Within r2SCAN+rVV10, MoReS4 [Cm, #8] is found to have a near-Fermi-level density of states (DOS, window half-width ≈ 0.2 eV) of 0.442 states/eV per atom.

SnVGe2 [P-4m2, #115] was studied in LAK, where its near-Fermi-level density of states (DOS, window half-width ≈ 0.2 eV) equals 0.464 states/eV per atom, its average Fermi velocity equals 2.683 10⁵ m/s, its degree of spin polarisation around EF equals 78.97 % and its maximum local spin moment equals 1.451 Bohr magnetons.

Zn3AlPAs2 [P-6m2, #187] was studied in WC, where its near-Fermi-level density of states (DOS, window half-width ≈ 0.2 eV) equals 0.340 states/eV per atom.

Within GFN1-xTB (tight binding), Si2CGe [P3m1, #156] (uniaxially strained by +2.4% along [11-20]) is found to have a near-Fermi-level density of states (DOS, window half-width ≈ 0.2 eV) of 0.057 states/eV per atom, an elastic strain energy of 4.345 meV per atom and a σ (uniaxial, tension positive) of 3.513 GPa.